Relaxed structures from a DFT study of Ru on Si's site at the 90° Shockley partial in Si (Fd-3m)

They can include metastable forms and reference structures, such as a clean host or a free molecule. Learned potentials proposed many of the starting structures, and made any amorphous part.

The defect in the dipole's cell (RuSi575), relaxed in r2SCAN:
576
Lattice="18.8602 -18.9094 0.0129 21.0645 18.9094 -0.0214 0 0 15.3992" pbc="T T T"
Si 19.64 -16.149 0.018
Si 21.828 -15.347 0.019
Si 15.071 -12.997 0.015
Si 21.738 -12.99 0.014
Si 17.293 -12.202 0.017
Si 23.923 -12.16 0.013
Si 10.549 -9.866 0.017
Si 17.262 -9.837 0.013
Si 23.899 -9.819 0.009
Si 19.488 -9.052 0.012
Si 19.519 -6.691 0.012
Si 26.128 -6.697 0.002
Si 8.259 -5.884 0.01
Si 15.07 -5.896 0.006
Si 21.747 -5.902 0.01
Si 28.341 -5.932 0.027
Si 28.385 -3.589 0.038
Si 15.168 -3.529 0.005
Si 21.855 -3.543 0.009
Si 3.679 -2.757 0.019
Si 17.443 -2.756 0.006
Si 24.092 -2.754 0.003
Si 17.739 -0.407 0.013
Si 1.081 0.397 0.029
Si 19.978 0.398 -0.005
Si 20.26 2.747 0.006
Si 34.015 2.704 0.014
Si 7.34 2.792 0.001
Si 13.744 2.896 0.016
Si 29.331 3.427 0.045
Si 22.51 3.542 0.006
Si 36.224 3.548 0.004
Si 15.954 3.605 0.007
Si 29.362 5.826 0.021
Si 16.015 5.94 0.009
Si 22.617 5.901 0.004
Si 31.609 6.641 -0.001
Si 18.226 6.71 0.003
Si 24.862 6.677 0.007
Si 24.893 9.044 0.003
Si 18.248 9.057 0.005
Si 13.849 9.824 0.025
Si 20.456 9.849 -0.001
Si 27.128 9.827 0.014
Si 20.422 12.205 -0.004
Si 27.103 12.203 0.001
Si 16.022 12.941 -0.011
Si 22.63 12.995 -0.005
Si 22.535 15.354 -0.008
Si 18.104 16.134 -0.012
Si 3.347 -0.398 0.08
Si 7.63 0.429 0.071
Si 13.829 12.156 0.058
Si 30.595 -2.852 0.161
Si 13.349 0.614 0.263
Si 31.136 -0.611 0.662
Si 11.135 0.618 1.254
Si 33.34 -0.606 1.662
Si 11.72 -3.424 1.806
Si 10.578 2.869 1.759
Si 16.324 -16.146 1.942
Si 18.524 -15.344 1.944
Si 18.423 -12.988 1.939
Si 25.024 -12.959 1.923
Si 13.897 -12.255 1.938
Si 20.63 -12.197 1.937
Si 13.893 -9.862 1.93
Si 20.598 -9.841 1.934
Si 27.187 -9.819 1.907
Si 16.133 -9.062 1.94
Si 29.405 -9.095 1.927
Si 9.431 -9.042 1.943
Si 22.806 -9.041 1.935
Si 29.4 -6.777 1.935
Si 16.167 -6.686 1.942
Si 22.835 -6.691 1.933
Si 9.435 -6.637 1.93
Si 18.414 -5.907 1.939
Si 25.05 -5.91 1.927
Si 11.687 -5.824 1.869
Si 25.142 -3.558 1.931
Si 4.833 -3.535 1.948
Si 18.52 -3.543 1.941
Si 33.748 -2.896 1.928
Si 20.772 -2.752 1.931
Si 14.058 -2.7 1.909
Si 21.047 -0.4 1.913
Si 27.611 -0.428 1.879
Si 23.319 0.388 1.863
Si 37.708 0.402 1.914
Si 23.621 2.738 1.918
Si 4.075 2.761 1.934
Si 16.967 2.755 1.937
Si 32.732 3.385 1.931
Si 19.193 3.546 1.933
Si 25.914 3.488 1.915
Si 6.226 3.608 1.905
Si 12.711 3.734 1.92
Si 32.721 5.8 1.921
Si 19.297 5.901 1.929
Si 25.988 5.866 1.921
Si 12.733 6.042 1.928
Si 14.95 6.739 1.935
Si 21.522 6.697 1.928
Si 8.342 6.768 1.862
Si 28.267 9.027 1.938
Si 14.953 9.066 1.946
Si 21.555 9.057 1.927
Si 17.152 9.848 1.929
Si 23.78 9.845 1.925
Si 17.118 12.191 1.928
Si 23.755 12.211 1.923
Si 19.309 12.988 1.922
Si 25.979 13.008 1.926
Si 19.21 15.339 1.914
Si 21.396 16.143 1.915
Si 21.08 18.502 1.926
Si 31.593 -6.012 2.019
Si 27.356 -2.785 1.965
Si 7.057 -2.706 1.956
Si 14.53 -0.371 2.01
Si 4.478 0.414 2.001
Si 16.748 0.401 1.961
Si 30.383 2.645 2.031
Si 28.25 6.627 1.96
Si 31.575 -3.688 2.09
Si 6.792 -0.339 2.107
Si 29.808 0.339 2.321
Si 11.234 -0.341 3.462
Si 34.251 0.336 3.678
Si 9.468 3.684 3.695
Si 26.09 -9.069 3.84
Si 12.776 -9.032 3.847
Si 12.792 -6.631 3.825
Si 10.659 -2.648 3.754
Si 24.295 -0.405 3.824
Si 36.564 -0.417 3.784
Si 1.102 0.404 3.846
Si 26.513 0.368 3.774
Si 33.986 2.703 3.829
Si 13.684 2.786 3.827
Si 22.524 3.539 3.845
Si 36.21 3.532 3.836
Si 22.629 5.903 3.847
Si 9.45 6.009 3.764
Si 24.875 6.683 3.843
Si 18.237 9.038 3.85
Si 24.91 9.059 3.845
Si 20.413 12.194 3.848
Si 27.146 12.251 3.847
Si 22.62 12.985 3.846
Si 22.518 15.341 3.84
Si 18.108 16.145 3.838
Si 19.647 -16.146 3.869
Si 21.832 -15.342 3.87
Si 15.064 -13.011 3.858
Si 21.734 -12.991 3.863
Si 17.288 -12.214 3.862
Si 23.926 -12.194 3.858
Si 10.548 -9.872 3.863
Si 23.89 -9.85 3.856
Si 17.263 -9.848 3.859
Si 19.488 -9.06 3.859
Si 19.522 -6.7 3.858
Si 26.093 -6.742 3.851
Si 28.308 -6.04 3.855
Si 15.054 -5.869 3.864
Si 21.746 -5.905 3.857
Si 8.322 -5.804 3.864
Si 28.333 -3.734 3.868
Si 34.817 -3.612 3.879
Si 15.129 -3.492 3.87
Si 21.851 -3.55 3.854
Si 8.31 -3.388 3.854
Si 3.654 -2.767 3.864
Si 24.078 -2.759 3.852
Si 17.424 -2.743 3.868
Si 3.334 -0.406 3.87
Si 17.724 -0.393 3.922
Si 13.43 0.428 3.901
Si 19.996 0.396 3.872
Si 20.273 2.748 3.855
Si 26.985 2.696 3.876
Si 7.295 2.893 3.857
Si 15.902 3.553 3.857
Si 29.356 5.82 3.916
Si 15.993 5.905 3.858
Si 31.608 6.633 3.855
Si 18.208 6.688 3.852
Si 11.642 6.774 3.852
Si 11.638 9.093 3.859
Si 13.856 9.816 3.877
Si 20.445 9.838 3.851
Si 27.15 9.858 3.855
Si 13.84 12.139 3.909
Si 16.019 12.956 3.862
Si 30.465 -2.872 4.025
Si 29.323 3.42 3.979
Si 7.703 0.603 4.123
Si 29.908 -0.62 4.528
Si 9.907 0.608 5.124
Si 27.696 -0.617 5.52
Si 10.445 2.852 5.628
Si 11.71 -3.434 5.739
Si 33.413 -0.432 5.713
Si 37.695 0.395 5.704
Si 8.356 6.749 5.714
Si 21.101 18.51 5.742
Si 16.299 -16.155 5.787
Si 18.507 -15.357 5.792
Si 18.413 -12.998 5.79
Si 25.023 -12.944 5.796
Si 13.94 -12.207 5.784
Si 20.622 -12.208 5.789
Si 20.588 -9.852 5.787
Si 13.915 -9.831 5.771
Si 27.194 -9.828 5.76
Si 22.796 -9.059 5.781
Si 29.399 -9.063 5.794
Si 9.429 -9.048 5.79
Si 16.151 -9.047 5.782
Si 16.181 -6.68 5.779
Si 22.817 -6.713 5.783
Si 29.396 -6.742 5.803
Si 9.434 -6.646 5.786
Si 31.601 -6.002 5.843
Si 18.426 -5.905 5.782
Si 25.028 -5.944 5.777
Si 11.681 -5.832 5.763
Si 4.818 -3.552 5.78
Si 25.092 -3.609 5.784
Si 18.536 -3.547 5.781
Si 27.301 -2.898 5.773
Si 20.788 -2.751 5.783
Si 33.704 -2.795 5.783
Si 7.027 -2.709 5.771
Si 14.018 -2.694 5.818
Si 21.065 -0.401 5.791
Si 4.318 0.408 5.822
Si 16.589 0.407 5.845
Si 23.304 0.402 5.773
Si 16.954 2.75 5.784
Si 4.079 2.772 5.783
Si 23.6 2.752 5.781
Si 19.19 3.539 5.776
Si 25.873 3.528 5.779
Si 32.858 3.506 5.786
Si 6.236 3.63 5.801
Si 12.658 3.586 5.755
Si 12.702 5.932 5.764
Si 19.295 5.898 5.776
Si 25.972 5.894 5.779
Si 32.784 5.88 5.775
Si 14.916 6.694 5.783
Si 21.523 6.687 5.773
Si 28.229 6.663 5.81
Si 14.937 9.033 5.797
Si 21.555 9.048 5.773
Si 28.258 9.049 5.787
Si 17.144 9.816 5.776
Si 23.781 9.833 5.772
Si 17.121 12.158 5.771
Si 23.75 12.198 5.768
Si 19.306 12.987 5.77
Si 25.971 12.993 5.77
Si 19.215 15.344 5.765
Si 21.402 16.146 5.766
Si 31.579 -3.679 5.896
Si 6.526 -0.374 5.883
Si 14.266 -0.332 5.946
Si 30.635 2.677 5.888
Si 31.228 0.368 6.175
Si 9.814 -0.372 7.309
Si 26.775 0.337 7.529
Si 10.408 -2.681 7.596
Si 24.456 -0.411 7.64
Si 34.515 0.369 7.602
Si 9.464 3.677 7.587
Si 9.441 6 7.642
Si 19.64 -16.149 7.718
Si 21.829 -15.347 7.719
Si 15.072 -12.996 7.714
Si 21.739 -12.99 7.714
Si 17.293 -12.201 7.717
Si 23.923 -12.16 7.712
Si 10.549 -9.865 7.716
Si 17.263 -9.836 7.713
Si 23.9 -9.818 7.709
Si 12.785 -9.052 7.698
Si 19.489 -9.051 7.712
Si 26.107 -9.035 7.686
Si 12.814 -6.667 7.675
Si 19.521 -6.69 7.712
Si 26.13 -6.696 7.702
Si 8.259 -5.884 7.71
Si 15.07 -5.896 7.705
Si 21.749 -5.9 7.709
Si 28.341 -5.928 7.723
Si 28.388 -3.585 7.741
Si 34.807 -3.635 7.683
Si 8.185 -3.51 7.698
Si 15.169 -3.529 7.704
Si 21.861 -3.542 7.714
Si 3.679 -2.757 7.72
Si 17.443 -2.756 7.705
Si 24.1 -2.753 7.71
Si 17.739 -0.406 7.713
Si 36.725 -0.411 7.663
Si 1.081 0.397 7.729
Si 19.978 0.398 7.695
Si 20.26 2.748 7.706
Si 27.025 2.696 7.665
Si 34.016 2.704 7.714
Si 7.34 2.792 7.701
Si 13.744 2.896 7.717
Si 29.334 3.43 7.746
Si 22.51 3.543 7.706
Si 36.225 3.548 7.705
Si 15.954 3.606 7.707
Si 29.362 5.828 7.721
Si 16.015 5.941 7.709
Si 22.617 5.901 7.704
Si 31.609 6.643 7.699
Si 11.644 6.745 7.684
Si 18.226 6.71 7.703
Si 24.862 6.677 7.706
Si 24.893 9.044 7.703
Si 11.641 9.069 7.693
Si 18.248 9.056 7.704
Si 13.85 9.821 7.722
Si 20.456 9.849 7.698
Si 27.128 9.828 7.714
Si 20.422 12.204 7.696
Si 27.103 12.204 7.701
Si 16.022 12.94 7.687
Si 22.63 12.995 7.695
Si 22.536 15.354 7.692
Si 18.104 16.134 7.689
Si 3.347 -0.398 7.781
Si 7.629 0.429 7.771
Si 13.83 12.152 7.752
Si 30.601 -2.858 7.856
Si 13.349 0.614 7.963
Si 31.134 -0.614 8.36
Si 11.135 0.618 8.954
Si 33.337 -0.609 9.361
Si 11.72 -3.424 9.506
Si 10.578 2.869 9.46
Si 16.324 -16.146 9.642
Si 18.525 -15.344 9.644
Si 18.423 -12.988 9.639
Si 25.025 -12.957 9.623
Si 13.896 -12.256 9.638
Si 20.631 -12.197 9.637
Si 13.893 -9.863 9.63
Si 20.599 -9.841 9.634
Si 27.187 -9.816 9.607
Si 16.133 -9.062 9.639
Si 29.401 -9.085 9.629
Si 9.431 -9.042 9.643
Si 22.806 -9.04 9.635
Si 29.398 -6.759 9.636
Si 16.167 -6.686 9.641
Si 22.836 -6.691 9.633
Si 9.435 -6.637 9.63
Si 18.414 -5.907 9.638
Si 25.05 -5.909 9.626
Si 11.687 -5.824 9.569
Si 25.155 -3.562 9.647
Si 4.833 -3.535 9.649
Si 18.519 -3.543 9.64
Si 33.745 -2.899 9.626
Si 20.771 -2.752 9.631
Si 14.058 -2.7 9.608
Si 21.047 -0.401 9.613
Si 27.61 -0.414 9.577
Si 23.319 0.388 9.564
Si 37.708 0.402 9.614
Si 23.621 2.738 9.619
Si 4.076 2.762 9.634
Si 16.967 2.756 9.636
Si 32.732 3.384 9.63
Si 19.194 3.546 9.633
Si 25.915 3.489 9.616
Si 6.227 3.61 9.605
Si 12.712 3.733 9.621
Si 32.72 5.799 9.62
Si 19.297 5.901 9.629
Si 25.988 5.866 9.621
Si 12.734 6.04 9.631
Si 14.95 6.739 9.634
Si 21.522 6.697 9.628
Si 8.342 6.77 9.562
Si 28.267 9.028 9.637
Si 14.954 9.066 9.645
Si 21.555 9.057 9.626
Si 17.153 9.847 9.629
Si 23.78 9.845 9.625
Si 17.117 12.19 9.626
Si 23.755 12.21 9.623
Si 19.309 12.988 9.622
Si 25.979 13.008 9.626
Si 19.21 15.339 9.614
Si 21.396 16.143 9.615
Si 21.08 18.502 9.626
Si 31.599 -6.027 9.714
Si 27.376 -2.774 9.682
Si 7.057 -2.706 9.656
Si 14.53 -0.372 9.709
Si 4.479 0.414 9.7
Si 16.748 0.402 9.661
Si 30.384 2.643 9.732
Si 28.25 6.628 9.659
Si 31.571 -3.71 9.779
Si 6.792 -0.339 9.806
Si 29.806 0.339 10.019
Si 11.234 -0.341 11.162
Si 34.25 0.333 11.376
Si 9.468 3.686 11.395
Si 26.096 -9.059 11.538
Si 12.776 -9.032 11.547
Si 26.101 -6.724 11.55
Si 12.793 -6.632 11.525
Si 28.308 -5.967 11.549
Si 10.659 -2.648 11.454
Si 24.294 -0.408 11.524
Si 36.564 -0.418 11.483
Si 1.103 0.405 11.546
Si 26.51 0.369 11.471
Si 33.985 2.7 11.528
Si 13.685 2.785 11.527
Si 22.524 3.539 11.545
Si 36.209 3.53 11.536
Si 22.629 5.903 11.547
Si 9.45 6.011 11.464
Si 24.876 6.682 11.543
Si 18.237 9.039 11.55
Si 24.91 9.059 11.545
Si 20.413 12.194 11.547
Si 27.146 12.251 11.546
Si 22.62 12.985 11.546
Si 22.518 15.341 11.54
Si 18.105 16.145 11.536
Si 19.648 -16.145 11.569
Si 21.834 -15.34 11.57
Si 15.064 -13.012 11.558
Si 21.737 -12.988 11.562
Si 17.287 -12.214 11.561
Si 23.929 -12.188 11.557
Si 10.548 -9.872 11.563
Si 17.262 -9.849 11.559
Si 23.895 -9.843 11.555
Si 19.488 -9.06 11.558
Si 19.522 -6.7 11.557
Si 15.054 -5.87 11.564
Si 21.747 -5.905 11.557
Si 8.322 -5.804 11.564
Ru 28.347 -3.683 11.567
Si 34.813 -3.613 11.577
Si 15.128 -3.492 11.57
Si 21.849 -3.549 11.553
Si 8.31 -3.388 11.554
Si 3.654 -2.766 11.564
Si 24.074 -2.761 11.553
Si 17.423 -2.743 11.567
Si 3.334 -0.405 11.57
Si 17.724 -0.393 11.621
Si 13.431 0.427 11.601
Si 19.996 0.396 11.572
Si 20.273 2.748 11.554
Si 26.986 2.695 11.577
Si 7.295 2.894 11.556
Si 15.902 3.554 11.557
Si 29.355 5.82 11.615
Si 15.993 5.906 11.559
Si 31.607 6.632 11.554
Si 18.208 6.688 11.552
Si 11.641 6.778 11.552
Si 11.636 9.099 11.558
Si 13.857 9.816 11.578
Si 20.445 9.838 11.551
Si 27.15 9.858 11.554
Si 13.843 12.137 11.609
Si 16.02 12.954 11.561
Si 30.468 -2.901 11.725
Si 29.321 3.42 11.678
Si 7.703 0.604 11.823
Si 29.898 -0.645 12.215
Si 9.907 0.609 12.823
Si 27.68 -0.637 13.208
Si 10.445 2.853 13.327
Si 11.71 -3.434 13.439
Si 33.412 -0.432 13.412
Si 37.695 0.394 13.403
Si 8.357 6.753 13.413
Si 21.101 18.51 13.442
Si 16.299 -16.156 13.486
Si 18.507 -15.357 13.492
Si 18.412 -12.998 13.489
Si 25.024 -12.941 13.496
Si 13.938 -12.21 13.483
Si 20.621 -12.209 13.488
Si 20.586 -9.854 13.486
Si 13.914 -9.833 13.47
Si 27.195 -9.822 13.459
Si 22.794 -9.062 13.48
Si 9.429 -9.049 13.489
Si 16.149 -9.049 13.481
Si 29.396 -9.048 13.487
Si 16.18 -6.681 13.478
Si 22.814 -6.717 13.483
Si 29.394 -6.715 13.497
Si 9.434 -6.647 13.485
Si 25.023 -5.952 13.476
Si 31.604 -6.006 13.544
Si 18.425 -5.906 13.481
Si 11.681 -5.832 13.463
Si 4.818 -3.552 13.48
Si 25.085 -3.623 13.474
Si 18.532 -3.547 13.48
Si 27.301 -2.923 13.46
Si 20.782 -2.752 13.48
Si 33.707 -2.792 13.481
Si 7.027 -2.708 13.47
Si 14.018 -2.695 13.518
Si 21.064 -0.402 13.49
Si 4.318 0.409 13.521
Si 16.59 0.407 13.545
Si 23.303 0.402 13.471
Si 16.955 2.75 13.484
Si 4.08 2.774 13.482
Si 23.6 2.751 13.48
Si 19.19 3.539 13.476
Si 25.874 3.526 13.48
Si 32.853 3.498 13.486
Si 6.236 3.633 13.5
Si 12.658 3.587 13.454
Si 12.702 5.932 13.461
Si 19.295 5.898 13.476
Si 25.972 5.892 13.479
Si 32.781 5.874 13.475
Si 14.916 6.695 13.484
Si 21.523 6.687 13.473
Si 28.228 6.662 13.509
Si 14.937 9.034 13.499
Si 21.555 9.048 13.473
Si 28.258 9.048 13.487
Si 17.144 9.816 13.476
Si 23.781 9.833 13.472
Si 17.121 12.158 13.472
Si 23.75 12.198 13.468
Si 19.306 12.987 13.47
Si 25.972 12.993 13.47
Si 19.213 15.345 13.464
Si 21.401 16.147 13.465
Si 31.583 -3.686 13.612
Si 6.527 -0.373 13.583
Si 14.266 -0.333 13.646
Si 30.627 2.667 13.585
Si 31.221 0.353 13.867
Si 9.814 -0.372 15.009
Si 26.774 0.327 15.232
Si 10.408 -2.681 15.296
Si 24.453 -0.413 15.338
Si 34.515 0.37 15.3
Si 9.464 3.678 15.286
Si 9.441 6.001 15.34
Si 12.785 -9.053 15.397
Si 26.107 -9.036 15.386
Si 12.814 -6.667 15.375
Si 34.807 -3.634 15.385
Si 8.185 -3.51 15.398
Si 36.724 -0.411 15.362
Si 27.024 2.691 15.366
Si 11.644 6.748 15.379
Si 11.64 9.073 15.386
